Computed values

amorphous InGaZnO₄ bearing 6.9 OH groups per square nanometer, Cl atom (bonded to Zn, and to Zn of the surface) of intact adsorbed ZnCl2, surface coverage 0.86 nm⁻²; r²SCAN ΔSCF on r²SCAN+rVV10 geometries (remark: its lab check passed, but had no case like this; one small patch, and a learned potential made the glass; the surface is metastable, as it has a lower form; a bond of the surface opens); Cl 2p3/2 XPS binding energy referred to the vacuum level of the surface before adsorption and calibrated to a single measured peak: 203.94 eV
bare TiN(100), TiCl4 adsorbed on a full inhibitor layer of butanethiol (bound by BuSH → C4H9S* + ½ H2; 5.6 per nm²), 1.78 nm² cell; transition-state theory on r²SCAN+rVV10 (remark: not checked against measurements; the reference layer relaxed to a lower form; with estimated vibrations); log10(k_des/s⁻¹) for molecular desorption at 150 °C: 12.9
oxygen vacancy in amorphous Ga₂O₃, 180-atom supercell, sample 8; DFT-r2SCAN (remark: a learned potential made the glass; not checked against measurements; the RPA puts such levels lower in energy); (+2/0) charge transition level below the conduction band minimum, between the most stable site of each charge state: 0.43 eV
CdI2-type hafnium disulfide, Crᵢ; DD-RSH-CAM (remark: this charge state isn't settled); nearest-neighbour distance dNN of Cr (neighbour: S), charge +3: 2.45 Å; nearest-neighbour distance dNN of Cr (neighbour: S), charge +2: 2.50 Å
amorphous SiO₂ surface bearing 4.1 OH groups per nm², MoCl5 adsorbed on a full inhibitor layer of ethanol (bound by EtOH + OH* → C2H5O* + H2O; 3.4 per nm²), 1.45 nm² supercell, gas pressure 10 Pa; transition-state theory on r²SCAN+rVV10 (remark: not checked against measurements; one patch of a glass that a learned potential made; the slab has a lower form; with estimated vibrations); base-10 logarithm of the equilibrium fractional coverage of the intact adsorbate at 400 °C, without reactions: -8.9
the gas-phase dissociative electron attachment e⁻ + CoHF2 → CoHF + F⁻; PBE0-D3(BJ)//ωB97X-D3(BJ) (remark: not checked against measurements); reaction threshold energy from thermochemistry at 0 K: 0.35 eV
the gas-phase dissociative electron attachment e⁻ + MoCp2Me → MoCp2 + CH3⁻; ωB97M-V//ωB97X-D3(BJ) (remark: not checked against measurements); reaction threshold energy from thermochemistry at 0 K: 1.74 eV
gaseous NO2, name: nitrogen dioxide; PBE0-D3(BJ)//ωB97X-D3(BJ) (remark: not checked against measurements); vertical ionization energy: 11.57 eV; adiabatic ionization energy (AIE): 9.69 eV; EA_vert: 1.20 eV; anion vertical detachment energy: 2.73 eV
surface decomposition of CH₃CHCH₃* to CH₃CCH₃* + H* on the Si termination of NiSi₂(111); r²SCAN+rVV10//rev-vdW-DF2 (remark: not checked against measurements); reaction energy E_rxn, non-interacting separate adsorbates: 1.12 eV
N dopant at the O site of amorphous In-Ga-O with cation ratio In:Ga = 1:2, O site with d(O–Ga) = 1.82 Å and d(O–In) = 2.10, 2.21 Å in the defect-free cell; HISS (remark: a learned potential made the glass; not checked against measurements, and a related check on crystals missed; a single hole may be bound too weakly; one site in one model); defect correlation energy U_eff: 1.01 eV
stepped 4H-SiC(0001) surface with bilayer steps, H-terminated except at the reaction site, reaction Al(CH3)3(g) → Al(CH3)2* + CH3* (dissociative adsorption) at two neighbouring atoms of a step's edge (bare C and bare C), 2.62 nm² supercell; RPBE//r²SCAN+rVV10 (remark: not checked against measurements); binding energy before reaction (negative if bound): 0.20 eV; energy of the product relative to the separated reactants: -1.95 eV
otherwise clean Si(001)-2×1, with its top three layers of Ge, reaction H* + H* → H2(g) (recombinative desorption) at neighbouring atoms of two dimers in one row (Ge-H and Ge-H), 2.36 nm² supercell; transition-state theory on RPBE//r²SCAN+rVV10 (remark: r2SCAN+rVV10 missed its lab check on barriers; a state with two lone dangling bonds may have a lower, spin-polarized form); log₁₀ of the first-order rate constant for barrier crossing at 400 °C, in s⁻¹: 6.0; log₁₀ of the first-order rate constant for barrier crossing at 600 °C, in s⁻¹: 7.8; log₁₀ of the first-order rate constant for barrier crossing at 800 °C, in s⁻¹: 9.0; log₁₀ of the first-order rate constant for barrier crossing at 1000 °C, in s⁻¹: 9.8
orthorhombic iridium monosilicide [Pnma], Ir_Si-V_Si pair; RPBE + transition-state theory with r²SCAN vibrations (remark: the same calculation in r2SCAN missed its lab check on diffusion in compounds; the perfect crystal would probably distort at 0 K; a lower path may exist; the crystal distorts easily, so it may depend on the cell); log10 Dd ∥ a (defect diffusivity in cm²/s, T = 300 °C): -15.5
bare Ru(0001), ordered monolayer of the phosphonic acid C6H7O3P (R-PO(OH)2 → RPO3* + H2, R = phenyl); rev-vdW-DF2 (remark: this kind of calculation missed its lab check); packing density with the lowest energy per molecule among 3.17, 3.97 and 4.54: 3.97 molecules/nm²
two-atom system of uncharged Na and Y in free space, zero of energy at infinitely separated atoms, lowest electronic state obtained; scalar-relativistic CCSD(T) (remark: not checked against measurements); potential energy of interaction with the atoms 0.7 Å apart: 299.5 eV; potential energy of interaction with the atoms 0.8 Å apart: 184.9 eV; potential energy of interaction with the atoms 0.9 Å apart: 121.3 eV; potential energy of interaction with the atoms 1 Å apart: 83.18 eV; potential energy of interaction with the atoms 1.1 Å apart: 58.28 eV; potential energy of interaction with the atoms 1.2 Å apart: 41.03 eV
CHCCHCCH(ads) → CHCCH(ads) + CHC(ads) on Mo(110); r²SCAN+rVV10//rev-vdW-DF2 (remark: the same calculation in rev-vdW-DF2 missed its lab check; the barrier may be too low, as DFT didn't follow the whole path); activation energy (Ea) relative to the adsorbed reactant state: 1.03 eV